First-principles data

r²SCAN+rVV10//rev-vdW-DF2 gives dissociation of adsorbed CHNH into CNH* and H* on Si-terminated t-MoSi2(112) (tetragonal) (remark: not checked against measurements) a reaction energy (each species adsorbed separately) of -0.14 eV.
B3LYP-D4/C-PCM gives the first transition state in the aqueous cleavage of the Si-N bond of Si(NH2)2F-NHSiH3 (a cluster model of silicon nitride) by water (helped by ethylenediamine) (3 further explicit waters, etchant at 1 mol/L, associative path; at this point: Si-O forms) a Si-N distance (bond to the leaving group) of 1.719 Å, a magnitude of the imaginary frequency of 108 cm-1, a Si-O distance (forming bond) of 2.702 Å and an angle between the forming bond and the bond to the leaving group of 79 degrees.
binary-encounter-Bethe (BEB) theory on Hartree-Fock orbitals with an ωB97M-V threshold predicts that gaseous Mo(iPr)Cl5 (name: pentachloro(isopropyl)molybdenum) (remark: not checked against measurements; Hartree-Fock's electronic state may differ from DFT's) has a total electron-impact ionization cross section at 70 eV of 26.8 Å², a total electron-impact ionization cross section at 100 eV of 26.0 Å², a total electron-impact ionization cross section at 200 eV of 20.5 Å², a total electron-impact ionization cross section at 500 eV of 11.9 Å² and a total electron-impact ionization cross section at 1000 eV of 7.19 Å².
HSE06 hybrid DFT predicts that rhenium substituting for gallium (Re_Ga) in indium gallium zinc oxide (ZnInGaO4) in R3m has a zero phonon line (electron capture at charge +3) of 1.97 eV, a relaxation energy (electron capture at charge +3) of 0.92 eV, a mean phonon energy (electron capture at charge +3) of 88 meV, a lower bound on the Huang Rhys factor (electron capture at charge +3) of 10.5, a classical barrier to nonradiative capture (electron capture at charge +3) of 0.30 eV and an emission peak if radiative (electron capture at charge +3) of 1.04 eV.
rev-vdW-DF2 predicts that CH3CH2NHCH3 adsorbed on Ru(0001) (remark: this method missed its lab check) has an adsorption energy (negative if bound) of -1.42 eV and a formation energy (against CH4(g), NH3(g) and H2(g)) of 1.01 eV.
transition-state theory on PBE0-D3(BJ) predicts that the gas-phase reaction InMe2(dmp) + H2O → InMe(OH)(dmp) + CH4 (dmp: 3-dimethylaminopropyl) (remark: not checked against measurements; the barrier from the reactants' complex may be much higher) has a log10 of the rate per molecule in s⁻¹ under 100 Pa of the co-reactant (200 °C) of -4.3, a log10 of the rate per molecule in s⁻¹ under 100 Pa of the co-reactant (300 °C) of -3.1 and a log10 of the rate per molecule in s⁻¹ under 100 Pa of the co-reactant (400 °C) of -2.3.
rev-vdW-DF2 predicts that the WSi2N4/WSi2N4 bilayer at 0° twist in AbBcBbA BcCaCcB registry (stacking notation starts at the bottom, capitals mark anions) (remark: not checked against measurements) has a calculated band gap of 1.93 eV.
PBEsol on HSE06 geometries gives an arsenic interstitial (As_i) in diamond cubic silicon in Fd-3m (charge 0, spin 1/2, about Cs symmetry, nucleus: Si with 4 Si at 2.36 Å, 5.29 Å from the atom with the most spin, mean of 2 alike) (remark: the isotropic part lacks core polarization) an isotropic ²⁹Si hyperfine coupling a of -15.6 MHz and an axial ²⁹Si hyperfine coupling b (A∥ = a + 2b) of -0.76 MHz.